{"compound": "MoRu2Ni", "space_group": "P4/mmm", "system": "neutral Ni vacancy, 32-atom cell, from the pure elements", "method": "mBEEF", "remark": "doubtful: it includes the strain energy of another functional's geometry", "E_form [eV]": 3.03}
{"compound": "KVS2O8", "space_group": "R-3", "system": "neutral O interstitial, 36-atom cell, from the pure elements", "method": "HSE06", "remark": "doubtful: it includes the strain energy of another functional's geometry", "E_form [eV]": 1.80}
{"compound": "monoclinic SnCd4S4Se", "space_group": "#8", "system": "neutral missing S atom (site 3 of 4), vs. pure elements, 30 atoms/cell", "method": "r2SCAN", "E_form [eV]": 3.27}
{"compound": "Sr2CuO2Cl2", "space_group": "I4/mmm", "system": "neutral Sr vacancy, 35-atom cell, from the pure elements", "method": "AM05", "remark": "doubtful: it includes the strain energy of another functional's geometry", "E_form [eV]": 6.78}
{"compound": "rhombohedral Au3Ba2", "space_group": "#166", "system": "neutral O in an interstitial position, 35-atom simulation cell, Au-rich chemical potentials", "method": "TM", "remark": "doubtful: it includes the strain energy of another functional's geometry", "E_form [eV]": -3.34}
{"compound": "trigonal PtSeTe", "space_group": "#156", "system": "neutral Pt on the Se site, vs. pure elements, 27 atoms/cell", "method": "r2SCAN+rVV10", "remark": "doubtful", "E_form [eV]": 0.47}
{"compound": "tetragonal ScY12La3", "space_group": "#123", "system": "neutral Sc on the La site (site 2 of 2), vs. pure elements, 32 atoms/cell", "method": "PBEsol", "E_form [eV]": 0.04}
{"compound": "rhombohedral Pb8S3SeTe4", "space_group": "#166", "system": "neutral Li in an interstitial position, vs. pure elements, 32 atoms/cell", "method": "HSE06", "remark": "doubtful: it includes the strain energy of another functional's geometry", "E_form [eV]": -0.30}